| Formula | System | Theory | Remark | Result |
|---|---|---|---|---|
| slab model of the monoclinic ZrO₂ (111) surface (P21/c, free-standing, 3 cation layers) | O → 2 F substitution, 4 per 49 Å² on each side | r²SCAN+rVV10 | not checked against measurements | in-plane surface stress τ in the direction of the 7.33 Å cell vector (positive in tension) 0.04 N/m; surface stress ⊥ 7.33 Å cell edge (+ tensile, − compressive) 1.44 N/m; magnitude of the surface shear stress along the 7.33 Å cell edge 0.82 N/m |
| unfunctionalized (0001) face of hexagonal La₂O₃ | F atom (bonded to Mo, and to 2 La of the surface; one of 2 alike) of intact adsorbed MoF6, at a coverage of 0.83/nm² | r²SCAN+rVV10 | partly dissociated, with a bond stretched by over 18%; at best metastable, as a reacted form is lower; a bond of the surface opens | d_F-Mo 2.16 Å; shortest F–La bond length to the surface 2.53 Å; d_max(F–La) to the surface 2.55 Å; Δz above the uppermost heavy atom of the adsorbate-free surface 0.9 Å |
| amorphous SiO2 with 4.1 OH per nm² | band of the Si-O stretch of O bonded to Hf and Si (the lower in wavenumber of 2 such; one mode per cell) at the reacting site after the step O-H* + O-Hf(OH)3* → (O)2Hf(OH)2* + H2O (earlier: HfCl4 binds at O-H and loses Cl as HCl, then H2O replaces the grafted group's Cl with OH, releasing HCl (three times)), 1.5 nm² cell | rev-vdW-DF2 | such values missed their lab check in r2SCAN+rVV10; one small patch, and a learned potential made the glass; the product may have lower forms | harm. freq. 959 cm⁻¹ |
| substitutional F at the O site in a-InGaZnO with In:Ga:Zn = 1:3:2 | averaged across sites, EF at the CBM, relative to half the F₂ and half the O₂ energies | HSE06 (relaxed in HSE06) | a learned potential made the glass; not checked against measurements | E_f (q = +1) -0.25 eV |